With r2SCAN+rVV10, we obtain for Na2MgZr2Se6 (C2/m) a distance between the nearest zirconium and selenium atoms of 2.69 angstrom, a distance between the nearest magnesium and selenium atoms of 2.74 angstrom and a distance between the nearest sodium and selenium atoms of 2.94 angstrom.

With r²SCAN, we obtain for Ba3Pd4Zn2 (C2/m) an average Bader charge of Ba of 1.22 e, an average Bader charge of Pd of -0.91 e and an average Bader charge of Zn of -0.01 e.

With r2SCAN+rVV10 shifted to the HSE06 gap, we obtain for AgIn5S8 (C2) a refractive index extrapolated to infinite wavelength of 2.41, an electronic part of the relative permittivity (εel) of 5.83, a real refractive index (589 nm) of 2.58, an optical anisotropy Δn in the long-wavelength limit of 0.017, a birefringence Δn at 589 nm of 0.049 and a threshold energy for direct absorption of 1 per micrometer of 1.77 eV.

With HSE, we obtain for CeFeCl6 (C2/m) a calculated min. direct gap of 1.63 eV.

Calculations on Tl4RhSbCl12 (P4/mmm) with r2SCAN+rVV10 yield an average Bader charge of Tl of 0.78 e, an average Bader charge of Rh of 1.01 e, an average Bader charge of Sb of 2.34 e and an average Bader charge of Cl of -0.54 e.

Calculations on Ra2CuO2Br (R-3m) with r2SCAN+rVV10 yield an electron mass m* in the basal (ab) plane of 0.55 m_e and an electron effective mass along the c axis of 0.48 m_e.

Calculations on La4OsPtBr2 (P2/m) with r2SCAN+rVV10 yield an abs. cross section per particle volume (small sphere in water, 400–700 nm) of 13 μm²/μm³ and an abs. cross section per particle volume (small sphere in water, 700–1350 nm) of 9.6 μm²/μm³.

With r²SCAN, we obtain for CdHCl (P21/c) a mh* along b of 0.57 m_e, a m* of holes at 3° from the a-axis of 1.5 m_e and a hole eff. mass (3° from ab-plane normal) of 1.7 m_e.

With r2SCAN shifted to the HSE06 gap, we obtain for YAgMo2O8 (silver yttrium molybdate) (P-1) a refractive index extrapolated to infinite wavelength of 2.24, an electronic part of the relative permittivity (εel) of 5.02, a real refractive index (589 nm) of 2.33, an optical anisotropy Δn in the long-wavelength limit of 0.223, a birefringence Δn at 589 nm of 0.263 and an Abbe number Vd of 17.

With r2SCAN+rVV10, we obtain for Ba3AlAs3 (Cmce) a C11 of 77.7 GPa, a C12 of 25.6 GPa, a C13 of 17.8 GPa, a C22 of 72.5 GPa, a C23 of 26.5 GPa and a C33 of 83.9 GPa.

With r²SCAN, we obtain for Sc4SiTe (C2/c) a silicon electric field gradient (Vzz) of 4.69 ×10²¹ V/m², an asymmetry parameter of the electric field gradient at Si of 0.03, a tellurium electric field gradient (Vzz) of -7.90 ×10²¹ V/m² and an asymmetry parameter of the electric field gradient at Te of 0.59.

With r²SCAN, we obtain for MnTa3S8 (P63mc) a mean Mn Bader volume of 10.7 Å³, a mean Ta Bader volume of 12.0 Å³ and a mean S Bader volume of 24.6 Å³.

Calculations on La3CoGa (C2/m) with r²SCAN yield a n(Ga 4s) per atom summed over filled states of 1.2, a Ga 4s-band center vs. EF (occupied states) of -5.95 eV, a n(Ga 4p) per atom summed over filled states of 2.1 and a Ga 4p-band center vs. EF (occupied states) of -1.56 eV.

With r²SCAN, we obtain for Ta2O5 (C2/m) a n(Ta 5d) per atom summed over filled states of 2.3, a barycentre of the filled part of the Ta 5d band referenced to the valence band edge Ev of -4.08 eV, a n(O 2p) per atom summed over filled states of 4.9 and a barycentre of the filled part of the O 2p band referenced to the valence band edge Ev of -2.78 eV.

Calculations on Sr2ScAs2 (Ibam) with r2SCAN+rVV10 yield a magnetic moment per atom of 0.00 Bohr magnetons per atom.

Calculations on Sr2Ag2Au4Al (I4/mmm) with r²SCAN yield an abs. cross section per particle volume (small sphere in water, 400–700 nm) of 22 μm²/μm³ and an abs. cross section per particle volume (small sphere in water, 700–1350 nm) of 4.9 μm²/μm³.

With r²SCAN, we obtain for K2Mo9S11 (R-3c) a C11 of 57.5 GPa, a C12 of 45.2 GPa, a C13 of 38.9 GPa, a C33 of 132 GPa, a C44 of 30.5 GPa and a C14 of -7.4 GPa.

Calculations on BaMgAg2 (Pmmn) with r²SCAN yield a barium electric field gradient (Vzz) of -5.25 ×10²¹ V/m², an asymmetry parameter of the electric field gradient at Ba of 0.30, a modulus of the barium nuclear quadrupole coupling e²Qq/h of 30.0 MHz, a highest pure quadrupole resonance frequency of barium of 15.2 MHz, a magnesium electric field gradient (Vzz) of 1.76 ×10²¹ V/m² and an asymmetry parameter of the electric field gradient at Mg of 0.37.

Calculations on HoCo2Si2 (I4/mmm) with r²SCAN yield an imaginary dielectric function ε2 (interband only) at 0.5 eV of 47, an imaginary dielectric function ε2 (interband only) at 0.75 eV of 47, an imaginary dielectric function ε2 (interband only) at 1 eV of 28, an imaginary dielectric function ε2 (interband only) at 1.25 eV of 22, an imaginary dielectric function ε2 (interband only) at 1.5 eV of 18 and an imaginary dielectric function ε2 (interband only) at 2 eV of 14.

With r²SCAN, we obtain for Ti2Fe2Ir2ZnAl (P-4m2) an average Bader charge of Ti of 1.48 e, an average Bader charge of Fe of -0.30 e, an average Bader charge of Ir of -2.29 e, an average Bader charge of Zn of 0.22 e and an average Bader charge of Al of 2.01 e.

Calculations on CaGdAgF6 (P-6) with HSE yield a calculated min. direct gap of 5.56 eV.

With r²SCAN, we obtain for Sc3Rh2Si3 (Cmcm) an imaginary dielectric function ε2 (interband only) at 3 eV of 12 and an imaginary dielectric function ε2 (interband only) at 5 eV of 8.6.

Calculations on Cs2WCl4F2 (C2/m) with HSE yield a calculated band gap Eg of 1.81 eV.

Calculations on BaCaCuGe3 (Fmmm) with r²SCAN yield an average Bader charge of Ba of 1.22 e, an average Bader charge of Ca of 1.44 e, an average Bader charge of Cu of -0.36 e and an average Bader charge of Ge of -0.77 e.